Calculations on an unsupported (011) nanosheet comprising 3 cationic layers of antipolar Pbca-Hf0.5Zr0.5O2 (indexed with a = 10.0 Å, b = 5.2 Å, c = 5.1 Å, alternating Hf/Zr layers, no adsorbates) with HSE06 on r2SCAN+rVV10 geometries (remark: not checked against measurements; the film left that phase as it relaxed, and what it became depends on the search) yield a surface excess energy per unit area relative to the parent crystal, averaged over both sides of 1.204 J m-2 and a magnitude of the vacuum potential step across the slab of 0.02 eV.